{"formula": "olivine Mg2SiO4", "case": "point defect Li_Mg, Wyckoff site 4a, x = 0, y = 0, z = 0", "xc": "r²SCAN with HSE06 band edges", "remark": "further charges may be stable", "no-phonon line energy for electron trapping by the defect in charge state 0 [eV]": 4.83, "lattice reorganization energy λ (e⁻ capture, initial q = 0) [eV]": 1.39, "average phonon energy for electron capture in charge state 0 [meV]": 79, "lower limit of the Huang-Rhys parameter for electron capture at q = 0": 17.6, "classical barrier for electron capture by multiphonon emission at a center of charge 0 [eV]": 2.12, "free-to-bound emission peak (radiative electron capture, initial q = 0) [eV]": 3.44}
{"formula": "monoclinic LaV3O9", "sg": "P21/m, No. 11", "case": "point defect Si_V, Wyckoff 2e, x = 0.74, y = 0.25, z = 0.35", "xc": "r²SCAN with HSE06 band edges", "no-phonon line energy for electron trapping by the defect in charge state 0 [eV]": 2.80, "lattice reorganization energy λ (e⁻ capture, initial q = 0) [eV]": 1.13, "average phonon energy for electron capture in charge state 0 [meV]": 72, "lower limit of the Huang-Rhys parameter for electron capture at q = 0": 15.6, "classical barrier for electron capture by multiphonon emission at a center of charge 0 [eV]": 0.61, "free-to-bound emission peak (radiative electron capture, initial q = 0) [eV]": 1.67}
{"formula": "orthorhombic CdGaON", "sg": "Pca21, No. 29", "case": "point defect V_O", "xc": "r²SCAN with HSE06 band edges", "remark": "further charges may be stable", "zero-phonon line for hole capture in charge state 0 [eV]": 0.87, "E_rel (h⁺ capture at q = 0) [eV]": 0.41, "average phonon energy for hole capture in charge state 0 [meV]": 30, "lower bound on the electron–phonon coupling strength (Huang–Rhys S) for hole capture at defect charge 0": 13.8, "crossing-point barrier for nonradiative multiphonon hole capture by the center in charge state 0 [eV]": 0.13, "PL band maximum ħω_max for radiative capture of a VBM hole in charge state 0 [eV]": 0.46}
{"formula": "tetragonal RbIO4", "sg": "I41/a, No. 88", "case": "point defect H_i", "xc": "r²SCAN with HSE06 band edges", "zero-phonon line for hole capture in charge state 0 [eV]": 2.80, "E_rel (h⁺ capture at q = 0) [eV]": 1.72, "average phonon energy for hole capture in charge state 0 [meV]": 32, "lower bound on the electron–phonon coupling strength (Huang–Rhys S) for hole capture at defect charge 0": 53.7, "crossing-point barrier for nonradiative multiphonon hole capture by the center in charge state 0 [eV]": 0.17, "PL band maximum ħω_max for radiative capture of a VBM hole in charge state 0 [eV]": 1.08}